Simulation summary

Within r2SCAN ΔSCF, Hf on Al's site next to Zr on Al's site in α-Al2O3 [R-3c] (charge 0, atom: Hf with 6 O at 2.06 to 2.15 Å and 1 Zr at 2.60 Å, part of the defect) (remark: such values missed their lab check, which had only other elements; the frozen core may make Hf's shifts 10 to 20% too large) is found to have a Hf 4f BE shift due to initial-state effects, relative to the Hf-on-Al defect at q = +1 of -2.30 eV.